- Pb2 Se2 Sn1 Te1 (Immm), (1 0 0) facet, 8.7 Å thin film: DFT (PBEsol) ionization potential 4.18 eV
- ordered Mg0.5Cd0.5Te (P3m1), (11-20) facet, 6.9 Å thin film: r2SCAN meta-GGA surface energy 0.32 J/m2